Crystal  System  Functional  Remark  Lower limit of log10 of the uptake-rate ratio Mo(110)/Si3N4 at 250 °C  Lower limit of log10 of the uptake-rate ratio Mo(110)/Si3N4 at 400 °C  Lower limit of log10 of the uptake-rate ratio Mo(110)/Si3N4 at 550 °C  Upper estimate of log10 of the uptake rate on Mo(110) relative to Si3N4 at 250 °C  Upper estimate of log10 of the uptake rate on Mo(110) relative to Si3N4 at 400 °C  Upper estimate of log10 of the uptake rate on Mo(110) relative to Si3N4 at 550 °C
clean Mo(110) vs. a-Si3N4 bearing 4.3 NH2/nm² and 4.3 NH/nm²  initial uptake of MoO2Cl2 after the inhibitor methanesulfonic acid (100 Pa; a layer with a one-molecule gap in each cell wherever it stays), partial pressure of the precursor: 10 Pa  transition-state theory on r2SCAN+rVV10 (no better than guessing on published processes)  this method missed its lab check on sticking probabilities; first steps on ideal surfaces, not a film's selectivity; one patch of a glass that a learned potential made; the limits are for a further step that takes 1 s or no time; the slab has a lower form; this approach missed its lab check on selectivity; uptake on Mo(110) is rough; uptake on Si3N4 may be too high  -1.4  -4.0  -5.7  9.8  8.3  6.9